Calculated properties

## orthorhombic Cu2Fe2Co2Sn3Ge (#25)
PET-OMat-S (machine-learned potential) results
bulk modulus B0: 104 GPa